DFT results

RaSiO3 [P-1]; r²SCAN; Debye mean of the sound speeds: 2.11 km/s; highest sound speed in any direction: 4.55 km/s; lowest sound speed in any direction: 1.32 km/s; acoustic impedance of a polycrystal: 22.9 MRayl; least lattice thermal conductivity at 300 K by Cahill's model: 0.61 W/(m K)
O$_7$P$_2$Pb$_2$ [P$\bar{1}$], temperature: 300; Boltzmann equation in PET-MAD, on a structure that the potential relaxed and DFT didn't; mean lattice thermal conductivity at 300 K by the Boltzmann equation in a learned potential: 0.80 W/(m K); lattice thermal conductivity in its best direction at 300 K by the Boltzmann equation in a learned potential: 0.88 W/(m K); lattice thermal conductivity in its worst direction at 300 K by the Boltzmann equation in a learned potential: 0.69 W/(m K); ratio of the best direction's lattice thermal conductivity to the worst's at 300 K by the Boltzmann equation in a learned potential: 1.29; mean lattice thermal conductivity with one isotope of each element at 300 K by the Boltzmann equation in a learned potential: 0.80 W/(m K); mean width of the phonons, as a share of their frequency, at 300 K by the Boltzmann equation in a learned potential: 6.65 %